Simulation summary

Crystal & Space group & Case & Functional & Remark & Result \\
\hline
LaRuIn & P31m & - & HSE12s & - & DOS near E$_{F}$ (about ±0.4 eV) 0.601 states/eV per atom \\
Ti$_{2}$C & R$\bar{3}$m & point defect F$_\text{C}$, 1 in 12 & LDA & - & DOS near E$_{F}$ (about ±0.4 eV) 0.714 states/eV per atom \\
Rh$_{4}$SiP & R$\bar{3}$m & point defect Se$_\text{P}$, 1 in 4 & OFR2 & - & DOS near E$_{F}$ (about ±0.4 eV) 0.509 states/eV per atom \\
LaPt$_{4}$CuAl$_{2}$ & C2/m & - & PBEsol & - & DOS near E$_{F}$ (about ±0.4 eV) 0.417 states/eV per atom \\
AuAg$_{3}$ & C2/m & point defect V$_\text{Ag}$ (q = 0) (next to 9 Ag and 3 Au), 36-atom cell & PBEsol & - & DOS near E$_{F}$ (about ±0.4 eV) 0.269 states/eV per atom \\
YLuAu$_{6}$ & Pmm2 & - & LDA (VWN) & - & DOS near E$_{F}$ (about ±0.4 eV) 0.358 states/eV per atom \\
La$_{2}$Au$_{4}$AgGa$_{3}$ & C222 & point defect Sn$_\text{Ga}$ (4-fold site), 1 in 9 & r2SCAN+SOC & - & DOS near E$_{F}$ (about ±0.4 eV) 0.521 states/eV per atom \\
Ti$_{8}$CN$_{4}$ & R$\bar{3}$m & - & PBEsol & - & DOS near E$_{F}$ (about ±0.4 eV) 0.532 states/eV per atom \\
SrNi$_{6}$P$_{2}$ & P4/mmm & point defect V$_\text{P}$ (q = 0), 36-atom cell & r2SCAN+rVV10 & - & DOS near E$_{F}$ (about ±0.4 eV) 0.935 states/eV per atom; DOS spin polarization near E$_{F}$ -35.19 %; total spin moment m$_{s}$ of the cell 9.043 μ_B; highest spin magnetic moment among all atomic sites 0.930 μ_B \\
Ti$_{5}$Nb$_{3}$C$_{4}$ & Cm & point defect V$_\text{C}$ (q = 0) (site 3 of 3), 24-atom cell & PBEsol & - & DOS near E$_{F}$ (about ±0.4 eV) 0.719 states/eV per atom \\
anti-CdI2-type Ti$_{2}$O & - & - & GAM & - & DOS near E$_{F}$ (about ±0.4 eV) 0.413 states/eV per atom \\
Ag$_{3}$AsO$_{4}$ & P$\bar{4}$3n & point defect Al$_\text{Ag}$, 16.7% Al & r2SCAN & doubtful: the average over energy may be far from the value at the Fermi level itself, and can even change the other way & DOS near E$_{F}$ (about ±0.4 eV) 0.266 states/eV per atom \\
MgLaSn & P6$_{3}$/mmc & point defect Bi$_\text{Sn}$, 1 in 12 & HSE06 & - & DOS near E$_{F}$ (about ±0.4 eV) 0.240 states/eV per atom \\
Hf$_{2}$Ge & I4/mcm & point defect La$_\text{Hf}$, 1 in 16 & vdW-DF3-opt2 & - & DOS near E$_{F}$ (about ±0.4 eV) 0.526 states/eV per atom \\
alpha-Sn & Fd$\bar{3}$m & - & SCAN & - & DOS near E$_{F}$ (about ±0.4 eV) 0.093 states/eV per atom \\
CaPd$_{2}$Sn & P6$_{3}$/mmc & - & r2SCAN+rVV10 & - & DOS near E$_{F}$ (about ±0.4 eV) 0.483 states/eV per atom \\
Ba$_{3}$Sc$_{2}$ZrO$_{9}$ & P$\bar{3}$m1 & point defect Mg$_\text{Sc}$, 25% Mg & HSE06 & - & DOS near E$_{F}$ (about ±0.4 eV) 0.671 states/eV per atom \\
TaNb$_{4}$Cu$_{4}$Si$_{4}$ & I4/m & point defect V$_\text{Cu}$ (q = 0), 26-atom cell & r2SCAN+D3(BJ)-ATM & - & DOS near E$_{F}$ (about ±0.4 eV) 0.336 states/eV per atom \\
FeNi$_{2}$GeO$_{6}$ & R3 & point defect V$_\text{Fe}$ (q = 0), 40-atom cell & PBEsol & - & DOS near E$_{F}$ (about ±0.4 eV) 0.401 states/eV per atom; DOS spin polarization near E$_{F}$ -28.02 %; total spin moment m$_{s}$ of the cell 21.98 μ_B; highest spin magnetic moment among all atomic sites 3.692 μ_B \\
AuCu I & - & point defect Ag$_\text{Au}$, 25% Ag & PBEsol+D3 & - & DOS near E$_{F}$ (about ±0.4 eV) 0.280 states/eV per atom \\
Mn5Si3-type Zr$_{5}$Si$_{3}$ & P6$_{3}$/mcm & point defect Bi$_\text{Zr}$ (8-fold site), 10% Bi & HSE06 & - & DOS near E$_{F}$ (about ±0.4 eV) 0.501 states/eV per atom \\
CsCl-type YbIn & - & point defect Xe$_\text{i}$ (q = 0), 32-atom cell & HSE06 & - & DOS near E$_{F}$ (about ±0.4 eV) 0.409 states/eV per atom \\
MgSc2Au & P4/mmm & neutral Mg-on-Au antisite, 32-atom cell & HSEsol & - & DOS near E$_{F}$ (about ±0.4 eV) 0.387 states/eV per atom \\
BaLaRu$_{2}$Ge$_{2}$ & P4mm & point defect Pt$_\text{Ru}$, 1 in 8 & AM05 & - & DOS near E$_{F}$ (about ±0.4 eV) 0.653 states/eV per atom \\
Hf$_{4}$ZrSe$_{8}$Te$_{2}$ & P3m1 & - & rVV10 & - & DOS near E$_{F}$ (about ±0.4 eV) 0.231 states/eV per atom \\
SrNbIr$_{2}$Al & I$\bar{4}$m2 & point defect Zr$_\text{Nb}$, 1 in 5 & SG4 & - & DOS near E$_{F}$ (about ±0.4 eV) 0.745 states/eV per atom \\
YPdAl$_{5}$ & P4/mmm & - & optB86b-vdW & - & DOS near E$_{F}$ (about ±0.4 eV) 0.317 states/eV per atom \\
Sc2MoGa5 & I4mm & Zr substituting for Sc, 1 in 8 & HSEsol & - & DOS near E$_{F}$ (about ±0.4 eV) 0.337 states/eV per atom \\
MnFeBr$_{4}$ & R$\bar{3}$m & point defect Se$_\text{Br}$ (next to 3 Mn), 1 in 16 & LDA & - & DOS near E$_{F}$ (about ±0.4 eV) 0.723 states/eV per atom; DOS spin polarization near E$_{F}$ -53.57 %; total spin moment m$_{s}$ of the cell 35.04 μ_B; highest spin magnetic moment among all atomic sites 4.328 μ_B \\
Ti$_{3}$GaC & C2/m & point defect Mg$_\text{Ti}$ (next to 1 C), 1 in 18 & PBEsol & - & DOS near E$_{F}$ (about ±0.4 eV) 0.737 states/eV per atom \\
MgRhZn & I4mm & point defect Sn$_\text{Zn}$, 1 in 9 & r2SCAN+rVV10+SOC & - & DOS near E$_{F}$ (about ±0.4 eV) 0.285 states/eV per atom \\
Mg$_{6}$VCrO$_{8}$ & P4/mmm & - & HSE06 & - & DOS near E$_{F}$ (about ±0.4 eV) 0.006 states/eV per atom; highest spin magnetic moment among all atomic sites 3.373 μ_B \\